Calculated properties

C₂H₄N₂Se₂ (space group P2₁/c, no. 14), at the lattice parameters of C₂H₄N₂S₂
functional: LDA
calculated minimum direct band gap: 1.626 eV

MoPt2 (space group Immm), +1% biaxial strain in the (010) plane
functional: r2SCAN
longest Mo bond length in the first coordination shell: 2.829 angstrom
strain along the (010) plane normal: -1.012 %

Ba2OsN2 (space group I4/mmm)
functional: mBEEF
reciprocal of the direction-averaged inverse hole effective mass: 0.434 m_e

CaPdSe₂O₆ (space group C2/c, no. 15)
functional: r2SCAN
reciprocal of the direction-averaged inverse hole effective mass: 1.739 m_e